Q: What does HSE06 hybrid DFT give for the (100) surface of Ir2EuSi2 in I4/mmm (4.1-Å-thick slab)?
A: The net moment is 1.39 μB/atom.

Q: What does DFT (PBEsol) give for a (10-10) film of RuCoCu (about 9 Å thick, with Ni for the outermost Cu)?
A: The net moment is 0.56 μB/atom.

Q: What does MGGAC give for the (100) surface of PdFeP in P4/nmm (7.2-Å-thick slab)?
A: The net moment is 0.81 μB/atom.

Task: estimate the r2SCAN meta-GGA result for the (010) surface of Ni4Pt3Fe in Immm (5.6-Å-thick slab).
Answer: net moment 1.00 μB/atom

Task: estimate the BEEF-vdW result for the (100) surface of FeCo2Pt in I-4m2 (7.2 Å film).
Answer: net moment 1.74 μB/atom

Q: What does N12-SX give for the (001) surface of NiBa2N2 in I4/mmm (18.9-Å-thick slab)?
A: The net moment is 0.40 μB/atom.

Task: estimate the r2SCAN meta-GGA result for Ga3MnY2 in P6_3/mmc.
Answer: net moment 0.57 μB/atom

Task: estimate the HSE06 hybrid DFT result for the (10-11) surface of W3V2Ti2 in R-3m (11.2-Å-thick slab).
Answer: net moment 0.70 μB/atom